Calculations on InGa3Al2P6 (space group P3m1) with GFN1-xTB (tight binding) yield a bulk modulus K of 71 GPa. Calculations on NbTi3Ge2 (space group I4mm) with DFT (PBEsol) yield a bulk modulus K of 152 GPa. Calculations on cubic NbCo$_4$Ga (space group F$\bar{4}$3m) with hybrid DFT (HSE06) yield a bulk modulus K of 244 GPa. Calculations on orthorhombic HfWSi (space group Fmmm) with DFT (PBEsol) yield a bulk modulus K of 210 GPa. Calculations on rhombohedral Ti$_2$PtN (space group R$\bar{3}$m) with PET-OMat-S (machine-learned potential) yield a bulk modulus K of 201 GPa. With DFT (PBEsol), we obtain for tetragonal Y$_2$AuO$_2$ (space group I4/mmm) a bulk modulus K of 94 GPa. With hybrid DFT (HSE06), we obtain for ZnLa3O (space group Pm-3m) a bulk modulus K of 64 GPa. Calculations on rhombohedral CaZnSe$_2$ (space group R$\bar{3}$m) with WC yield a bulk modulus K of 65 GPa. Calculations on Ti2NbPt (space group Fm-3m) with SevenNet-0 (machine-learned potential) yield a bulk modulus K of 175 GPa. Calculations on tetragonal PtAg$_3$Zn$_4$ (space group P4/mmm) with DFT (PBEsol) yield a bulk modulus K of 129 GPa. Calculations on trigonal Zr$_3$CN$_2$ (space group P$\bar{3}$m1) with PET-OMAD-S (machine-learned potential) yield a bulk modulus K of 229 GPa. With DFT-LDA, we obtain for cubic MgNbRuIr (space group F$\bar{4}$3m) a bulk modulus K of 236 GPa.